Computed values

HSE06 hybrid DFT gives Al₅N₃Sb₂ in #139 (remark: doubtful) an electronic DOS in a window of about ±0.2 eV centered on the Fermi energy of 0.183 states/eV per atom.
PBEsol+DMFT predicts that PdGa₂Br₄Cl₂ in #139 has a largest paramagnetic-state d-shell local moment at long times of 0.019 μB and a maximum equal-time d-shell moment of 1.021 μB.